Crystal  Theory  Remark  Result
a single V adatom on monolayer WS2  r2SCAN+rVV10  -  shortest distance to an S atom at the most stable adsorption site 2.31 angstrom; adatom height at the lowest-energy site, relative to the outermost atom of the clean surface 1.35 angstrom; Bader charge at the most stable site 0.97 e; unsigned Hirshfeld spin moment of the adatom in its ground-state adsorption site 3.28 μ_B
a single Ni adatom on monolayer 1T-SnS2  r2SCAN+rVV10  -  shortest distance to an S atom at the most stable adsorption site 2.15 angstrom; adatom height at the lowest-energy site, relative to the outermost atom of the clean surface 0.02 angstrom; Bader charge at the most stable site 0.32 e; unsigned Hirshfeld spin moment of the adatom in its ground-state adsorption site 0.00 μ_B
Ta/1T-ZrS₂ monolayer (single adatom)  r2SCAN+rVV10  may depend on the cell and k-mesh  shortest adatom–S bond length at the saddle point of the hop with the lowest activation energy 2.28 angstrom; vertical distance above the clean surface's outermost atom at the saddle of the minimum-barrier hop 0.32 angstrom; atoms-in-molecules (AIM) charge at the saddle point of the minimum-barrier hop 1.16 e; absolute value of the Hirshfeld-projected spin moment on the adatom, easiest-hop TS 0.05 μ_B